First-principles data

Crystal; Space group; Case; Method; Remark; Workfunction [eV]
Sr4Bi2O; I4mm; (100) surface, 7.5 Å thick; r²SCAN; -; 3.1
Fe2Ir5Ni2; -; slab cut parallel to the (001) plane, thickness t ≈ 11 Å (ordered-cell indices); GGA-PBEsol; not the ground state; 5.2